First-principles data

We ran DFT (LDA) on substitutional Al on the Si site (site 4 of 4) in C3HfSi2 (P3m1, #156) (x_Al = 25%) and found that its calculated gap between filled and empty levels is 0.000 eV. We ran r²SCAN+D3(BJ) on a two-dimensional structure of HfSe6SnZr (R3, #146) (2 ML) and found that its calculated band gap is 0.45 eV. When substitutional Au on the Cu site in AlCuMo3Nb3 (R3, #146) (1/4 substitution) is calculated with DFT-r2SCAN, the lattice constant a is 7.146 Å, the lattice constant c is 8.709 Å, the mean distance from the doped site to its 12 nearest neighbours is 2.870 Å and the change in volume per atom is 0.949 %. We ran DFT-r2SCAN on CaMgNi3O8 (Cm) and found that its formation energy is -1.63 eV per atom.